Calculated properties

Crystal; Space group; System; Theory; Remark; Result
MnAu4Ag; P4/mmm; -; HSEsol; not the ground state; "density of states within about 0.2 eV of the Fermi level 0.274 states/eV per atom; spin polarisation near the Fermi level -9.73 %; largest spin moment on one atom 4.495 μB"
Ba3Au2In7; R-3m; -; PBEsol; -; formation energy -0.49 eV/atom
SC16 gallium monoarsenide; -; Li(Ga) defect, 1 in 32; PBEsol; -; substitution energy 0.18 eV
barite (barium sulphate); -; -; HSE06; -; theoretical band gap 8.06 eV
BaFe4Sb12; Im-3; Zn substituting for Fe, 1 in 8; PBEsol+DMFT; -; "largest lasting moment of a d shell in the paramagnet 0.197 μB; largest instantaneous moment of a d shell 1.658 μB"
La2RhSe(11-20) surface; R-3m; 8.2 Å film; r²SCAN+SOC; -; work function 2.93 eV
ScZn2; P6/mmm; neutral Zn-on-Sc antisite, 36-atom cell, Sc-rich; r2SCAN; -; formation energy 2.21 eV
Mg2Sc3Pd3; P6_3/mcm; neutral Pd(Sc) defect, 32-atom cell; r2SCAN; -; density of states within about 0.4 eV of the Fermi level 0.653 states/eV per atom
Mg6YTi; P4/mmm; -; HSE06; -; "density of states within about 0.4 eV of the Fermi level 0.479 states/eV per atom; spin polarisation near the Fermi level -11.02 %; largest spin moment on one atom 1.849 μB"
Sc3Ir2Ga4; C2/m; -; PBEsol; -; elastic Debye temperature 332.1 K
Li2MnTeO6; C2; -; HSE06; -; volume 10.7 Å³/atom
NiAl; I41/amd; Pt substituting for Ni, 1 in 18; r²SCAN+rVV10+SOC; -; density of states within about 0.4 eV of the Fermi level 0.261 states/eV per atom
PbSnSe2(11-20) surface; R-3m; 8.5 Å film; HSE06; doubtful: it includes the strain energy of another functional's geometry; surface energy 0.18 J/m2
Sc3Ru2In3; P31m; neutral In(i) defect, 24-atom cell; vdW-DF3-opt2; -; density of states within about 0.4 eV of the Fermi level 0.695 states/eV per atom
RhPt2Al4; C2/m; -; PBEsol; -; density of states within about 0.4 eV of the Fermi level 0.179 states/eV per atom
RuNi2Ga3(101) surface; P4/mmm; 8.4 Å film; PBEsol; -; density of states within about 0.2 eV of the Fermi level 0.556 states/eV per atom